DFT results

## Tl2BiSbTe4 (space group P-1), Cd substituting for Tl, 1 in 8
PBE+rVV10L results
remark: doubtful: it includes the strain energy of another functional's geometry
substitutional energy: 0.65 eV

## calcite-type GaBO3, neutral vacancy on the B sublattice (V(B)), 40-atom supercell
DFT (r2SCAN) results
net spin magnetic moment per cell: 3 μ_B
maximum spin magnetic moment on a single atom: 0.803 μ_B

## TaTiSi4 (space group F222, No. 22), vanadium on the Ti site, site fraction 1/6
DFT (r2SCAN) results
N(E) within ~0.4 eV of EF: 0.286 states/eV per atom

## CrWS2Se2 (space group P3m1, No. 156), N on the S site (N(S)) (next to 3 Cr), site fraction 1/8
rev-vdW-DF2 results
remark: doubtful
net spin magnetic moment per cell: 0.124 μ_B
maximum spin magnetic moment on a single atom: 0.133 μ_B

## Al2Ga2In4SbAs7 (space group Amm2, No. 38)
PBE+D3 results
remark: doubtful: it includes the strain energy of another functional's geometry
mixing energy relative to In2GaAlSb4 and In2GaAlAs4 in the Pmm2 structure: 5.665 meV/atom

## Ga6TeSe2S3, sheet
hybrid DFT (HSE06) results
remark: doubtful
electron affinity χ: 3.49 eV

## (001) ZnMg2O3 surface (space group I4/mmm, No. 139), 12.7 Å thick
PBE0@PBE results
valence band maximum below the vacuum level: 6.41 eV

## W3GeSi5 (space group Cm), As substituting for Si (site 1 of 5), 1 in 15
DFT (PBEsol) results
substitutional energy: 1.21 eV